Simulation summary

| Crystal | System | Method | Remark | Result |
|---|---|---|---|---|
| SiO2 on Si(001) (model 3) | Si dangling bond (backed by three Si, a centre of the Pb family) with added S near the interface, 0.9 Å into the Si from interface 1 | HSE06 | one site in one model; shallow levels aren't counted; a lower structure may be missing; the passivant also bonds to other atoms; its rebonding leaves an atom further out short of a bond | stable charge state at the Si VBM 1 e; q(E_F = E_C), Si 0.00 e |
| monoclinic Ga2O3 | Pb_Ga, Ga sublattice position coordinated by 6 O atoms, mean separation 2.00 Å, total spin magnetization 1 μB (charge state 0), 0 μB (charge state -1) | DD-r2SCAN | one charge is never the lowest (negative U); the host also self-traps holes; such values missed their lab check | vertical luminescence energy for valence-band hole capture, initial defect charge -1 2.87 eV; E_opt (vertical), hole photoionization to the valence band from charge 0 5.16 eV |
| gas-phase ion-pair formation e⁻ + Ni(OH)(dmamp) → Ni(OH)⁻ + dmamp⁺ (rearranged) + e⁻ | dmamp: 1-dimethylamino-2-methyl-2-propoxo | r2SCAN-D4//ωB97X-D3(BJ) | not checked against measurements; a ground state's spin is unsure | thermochemical reaction threshold ΔE(0 K) 8.31 eV |
| dangling bond of Ge3≡Ge• type near the Ge(001)/GeO2 interface | 1.5 Å into the Ge from interface 2, total charge 0, reaction: Ge-H + HF → Ge-F + H2 | r2SCAN | one path at one site in one model; not checked against measurements | barrier height for the reverse reaction 1.63 eV |
| the gas-phase dissociative electron attachment e⁻ + SbH(tBu)2 → SbH(tBu)⁻ + tBu | - | CCSD(T)//ωB97X-D3(BJ) | not checked against measurements | thermochemical reaction threshold ΔE(0 K) 0.81 eV |
| hexagonal La2O3 | Sr_La, N↑ − N↓ equivalent to 1 μB at q = 0 and 0 μB at q = -1 | HSE06 | the same atoms are lower as another defect | configuration-coordinate difference ΔQ between the q = 0 and q = -1 equilibrium geometries 3.66 amu^½ Å; maximum displacement of any atom between the q = 0 and q = -1 geometries 0.14 Å |
| amorphous ZrF4 model | reaction Zr(OCH3)* + F* + Si(CH3)3(OCH3)(g) → Zr(OCH3)2* + SiF(CH3)3(g) at a top Zr atom (originally bonded to 6 F), 1.39 nm² slab cell | rev-vdW-DF2//r2SCAN+rVV10 | not checked against measurements; one site of one small amorphous model | reaction energy of ligand uptake -0.33 eV |
| amorphous-phase CaMgSi2O6 | reaction Si-O + HF → Si-F + H-O of one molecule with one Si-O bond, at a representative 1.67 Å Si–O bond, with the attacked Si coordinated by 4 O, and the leaving O by 2 Si and 1 Ca at 88° and 111° to that bond | PBE0-D3(BJ) on r2SCAN+rVV10 geometries | a learned potential made the glass | calculated electronic gap of the cell at k = 0 before the gas molecule enters 6.69 eV; calculated zone-centre energy gap of the cell before the neighbouring molecule reacts 6.67 eV; calculated E_g(Γ) at the transition state 6.72 eV; calculated product-state energy gap of the cell at the Gamma point 6.73 eV |